Computed values

| crystal | symmetry | functional | result |
|---|---|---|---|
| Sb2O2(SO4) | C2/c | r2SCAN+D4 | calculated band gap 4.19 eV |
| La2InSiH3 | Amm2 | r2SCAN | volume 17.0 Å³ per atom |
| SnGeO3 | R-3 | r2SCAN+rVV10 | density 5.44 g/cm³; cohesive energy 4.94 eV/atom |
| ScTeCl | Pmmn | HSE06 | calculated least direct gap 1.37 eV |